Computed values

monoclinic C$_{2}$H$_{6}$Zn [P2$_{1}$/c], at a pressure of 2 GPa / HLE17 / effective mass of electrons 1.79 m_e
trigonal magnesium mercury telluride MgHg$_{2}$Te$_{3}$ [P$\bar{3}$m1] / DFT-r2SCAN / enthalpy of formation -0.3 eV atom⁻¹
orthorhombic YBO$_{2}$Se [Cmc2$_{1}$], +2.4% axial strain in the [010] direction / AM05 / average volume per atom 20 Å³ per atom
Al4P3Sb [P-4m2] / GFN1-xTB (tight binding) / average volume per atom 22 Å³ per atom
monoclinic copper lead sulfide CuPbS$_{3}$ [P2$_{1}$/m] / r²SCAN+rVV10 (remark: doubtful: the cell's symmetry or starting geometry may have kept it from a lower structure) / density 4.959 g/cm^3 / average nearest-neighbor distance 2.374 Å / cell length a 7.007 Å / lattice constant b 3.794 Å / c lattice constant 9.359 Å / lattice parameter β (conventional cell) 99.03 deg
rhombohedral tin bismuth niobium oxide Sn$_{2}$BiNbO$_{6}$ [R3] / mBJ / effective mass of electrons 2.35 m_e
pyrochlore Lu2V2O7 [Fd-3m] / DFT-r2SCAN / cell length a 9.919 Å / density 7.674 g/cm^3 / average nearest-neighbor distance 1.991 Å / minimum first-shell distance around O 1.932 Å / longest O bond length in the first coordination shell 2.148 Å; vs experimental value: a = 9.923 Å (cubic)
orthorhombic intermetallic LuZr$_{4}$In [Cmmm] / DFT (LDA) / density of states within about 0.2 eV of the Fermi energy 1.141 states/eV per atom
Ga5NAs2Sb2 [R3m] / DFT-PBEsol / theoretical E$_{g}$ 0.0 eV
Ba4Pb3O10 [I4/mmm] / vdW-DF-cx (remark: doubtful: it includes the strain energy of another functional's geometry) / enthalpy of formation -2.0 eV atom⁻¹
TiPtO4 [Imm2] / rev-vdW-DF2 / theoretical E$_{g}$ 0.0 eV
tetragonal niobium germanide Nb$_{7}$Ge [I4/mmm] / DFT-PBEsol / density 8.741 g/cm^3 / average nearest-neighbor distance 2.809 Å / cell length a 4.611 Å / c lattice constant 12.92 Å / d$_{avg}$ (Nb site to first-shell neighbours) 2.944 Å